Computed values

r2SCAN gives an O atom (bonded to 3 Ga; 2.81 Å from the defect) at an O vacancy holding one H (charge -1; as H on metal; the missing O was bonded to 2 Ga and 1 Zn; nearest metals Ga at 1.4 Å, Zn at 1.8 Å, Ga at 2.2 Å, Ga at 3.1 Å and Ga at 3.2 Å) in amorphous Ga-Zn mixed oxide with a molar Ga-to-Zn ratio of 2:1 (remark: such values missed their lab check; a learned potential made the glass; metals trap two of the electrons) a NQCC C_Q for ¹⁷O of 5.54 MHz and a quadrupolar asymmetry of 0.05.

HSE06 on r2SCAN geometries predicts that an O atom (bonded to 3 Ga; 2.77 Å from the defect) at an O vacancy (charge 0; the missing O was bonded to 4 Ga; nearest metals Ga at 1.9 Å, Ga at 1.9 Å, Ga at 2.4 Å, Ga at 2.8 Å and Ga at 3.1 Å) in amorphous In-Ga mixed oxide with a molar In-to-Ga ratio of 1:5 (remark: such values missed their lab check; a learned potential made the glass; includes a lasting rearrangement of the glass) has a NQCC C_Q for ¹⁷O of 5.87 MHz.

LAK on r2SCAN geometries predicts that an O atom (bonded to 3 Ga and 1 Zn; to 3 Ga and 2 Zn without the defect; 3.64 Å from the defect) at an O vacancy holding one H (charge -1; as H on metal; the missing O was bonded to 1 In, 2 Ga and 1 Zn; nearest metals Ga at 1.7 Å, Zn at 2.1 Å, In at 2.3 Å, Ga at 2.6 Å and Ga at 3.4 Å) in amorphous InGaZnO_x (In/Ga/Zn molar ratio 1/4/1) (remark: such values missed their lab check; a learned potential made the glass; metals trap two of the electrons, and in HSE06 such forms are almost never as stable as charge +1; includes a lasting rearrangement of the glass) has a NQCC C_Q for ¹⁷O of 2.95 MHz.

HSE06 on r2SCAN geometries predicts that an O atom (bonded to 1 In, 2 Ga and 1 Zn at 1.86 to 2.32 Å) in amorphous InGaZnO_x (In/Ga/Zn molar ratio 3/2/1) (melt-quench model no. 5, without defects) (remark: such values missed their lab check; a learned potential made the glass) has a NQCC C_Q for ¹⁷O of -3.33 MHz.

HSE06 on r2SCAN geometries predicts that an O atom (bonded to 3 In and 1 Zn; to 2 In and 2 Zn without the defect; 2.19 Å from the defect) at an O vacancy (charge +2; the missing O was bonded to 2 In and 2 Zn; nearest metals In at 2.1 Å, Zn at 2.2 Å, In at 2.6 Å, Zn at 2.8 Å and In at 3.4 Å) in amorphous InGaZnO_x (In/Ga/Zn molar ratio 5/1/3) (remark: such values missed their lab check; a learned potential made the glass) has a NQCC C_Q for ¹⁷O of 2.22 MHz.

HSE06 on r2SCAN geometries predicts that an O atom (bonded to 1 Ga and 3 Zn at 1.87 to 2.05 Å) in amorphous In-Ga-Zn oxide (In:Ga:Zn = 1:3:6) (defect-free, quenched sample 8) (remark: such values missed their lab check; a learned potential made the glass) has a NQCC C_Q for ¹⁷O of 2.49 MHz.

r2SCAN predicts that an O atom (bonded to 3 Ga; 3.60 Å from the defect) at interstitial H (charge -1; as a hydroxyl; nearest metals Ga at 2.4 Å, Ga at 2.6 Å, Ga at 3.0 Å, Ga at 3.4 Å and Ga at 3.4 Å) in glassy Ga2O3 (remark: such values missed their lab check; a learned potential made the glass; metals trap two of the electrons; includes a lasting rearrangement of the glass) has a NQCC C_Q for ¹⁷O of 6.34 MHz and a quadrupolar asymmetry of 0.07.

HSE06 on r2SCAN geometries predicts that an O atom (bonded to 3 In; 2.69 Å from the defect) at interstitial H (charge -1; as H on metal; nearest metals In at 1.7 Å, In at 2.0 Å, In at 3.0 Å, In at 3.3 Å and In at 3.4 Å) in amorphous In-Ga mixed oxide with a molar In-to-Ga ratio of 3:1 (remark: such values missed their lab check; a learned potential made the glass; usually not the lowest form at this charge) has a NQCC C_Q for ¹⁷O of 5.17 MHz.

LAK on r2SCAN geometries gives an O atom (bonded to 1 In and 3 Zn; 2.90 Å from the defect) at an O vacancy (charge 0; the missing O was bonded to 2 In and 2 Zn; nearest metals In at 1.5 Å, Zn at 2.0 Å, In at 2.5 Å, Zn at 2.5 Å and Zn at 3.3 Å) in amorphous In-Zn oxide (In:Zn = 1:5) (remark: such values missed their lab check; a learned potential made the glass; includes a lasting rearrangement of the glass) a NQCC C_Q for ¹⁷O of -2.87 MHz.

r2SCAN gives an O atom (bonded to 2 Ga and 1 Zn; 2.78 Å from the defect) at an O vacancy with one H 3.6 Å away (charge -1; as H on metal; the missing O was bonded to 1 Ga and 3 Zn; the metals nearest to the vacant site are Zn at 1.2 Å, Ga at 1.6 Å, Zn at 2.4 Å, Ga at 3.0 Å and Ga at 3.5 Å) in amorphous InGaZnO_x (In/Ga/Zn molar ratio 1/3/2) (remark: such values missed their lab check; a learned potential made the glass; metals trap two of the electrons, and in HSE06 such forms are almost never as stable as charge +1) a NQCC C_Q for ¹⁷O of 4.96 MHz and a quadrupolar asymmetry of 0.73.

r2SCAN predicts that an O atom (bonded to 1 In and 2 Ga; 3.63 Å from the defect) at an O vacancy holding one H (charge -1; as H on metal; the missing O was bonded to 1 In, 1 Ga and 1 Zn; nearest metals Ga at 1.6 Å, In at 1.9 Å, Zn at 1.9 Å, Ga at 3.2 Å and In at 3.5 Å) in amorphous InGaZnO4 (cooled at 3 K/ps) (remark: such values missed their lab check; a learned potential made the glass; metals trap two of the electrons, and in HSE06 such forms are almost never as stable as charge +1; includes a lasting rearrangement of the glass) has a NQCC C_Q for ¹⁷O of 5.76 MHz and a quadrupolar asymmetry of 0.53.

r2SCAN predicts that an O atom (bonded to 2 In and 1 Ga at 1.82 to 2.14 Å) in amorphous In-Ga oxide (In:Ga = 2:1) (defect-free, quenched sample 5) (remark: such values missed their lab check; a learned potential made the glass) has a NQCC C_Q for ¹⁷O of 4.94 MHz and a quadrupolar asymmetry of 0.48.

LAK on r2SCAN geometries gives an O atom (bonded to 1 In and 2 Zn; 2.92 Å from the defect) at an O vacancy (charge +2; the missing O was bonded to 2 In and 1 Ga; nearest metals In at 2.3 Å, Ga at 2.6 Å, In at 2.8 Å, Zn at 3.0 Å and In at 3.8 Å) in amorphous InGaZnO_x (In/Ga/Zn molar ratio 4/1/1) (remark: such values missed their lab check; a learned potential made the glass) a NQCC C_Q for ¹⁷O of 4.54 MHz.

HSE06 on r2SCAN geometries predicts that an O atom (bonded to 1 In and 3 Ga; 3.71 Å from the defect) at interstitial H (charge -1; as H on metal; nearest metals Ga at 1.5 Å, Ga at 2.5 Å, Ga at 3.0 Å, Ga at 3.1 Å and Ga at 3.3 Å) in amorphous In-Ga mixed oxide with a molar In-to-Ga ratio of 1:2 (remark: such values missed their lab check; a learned potential made the glass; usually not the lowest form at this charge) has a NQCC C_Q for ¹⁷O of 1.29 MHz.

HSE06 on r2SCAN geometries predicts that an O atom (neighbours Zn at 1.96 Å (which has 4 O), In at 2.18 Å (5 O), In at 2.19 Å (6 O), In at 2.20 Å (5 O); 2.42 Å from the defect) at an O vacancy (charge +2; the missing O was bonded to 2 In and 2 Zn; nearest metals Zn at 2.1 Å, In at 2.4 Å, Zn at 2.5 Å, In at 2.7 Å and In at 3.2 Å) in amorphous In-Zn mixed oxide with a molar In-to-Zn ratio of 2:1 (remark: such values missed their lab check; a learned potential made the glass) has a NQCC C_Q for ¹⁷O of 2.10 MHz and a quadrupolar asymmetry of 0.83.

LAK on r2SCAN geometries predicts that an O atom (neighbours Ga at 1.90 Å (which has 4 O), In at 2.08 Å (5 O), In at 2.19 Å (6 O); 2.47 Å from the defect) at interstitial H (charge -1; as H on metal; nearest metals Zn at 1.6 Å, Ga at 1.8 Å, In at 3.1 Å, In at 3.3 Å and In at 3.3 Å) in amorphous InGaZnO_x (In/Ga/Zn molar ratio 3/1/1) (remark: such values missed their lab check; a learned potential made the glass; usually not the lowest form at this charge) has a NQCC C_Q for ¹⁷O of 4.54 MHz and a quadrupolar asymmetry of 0.52.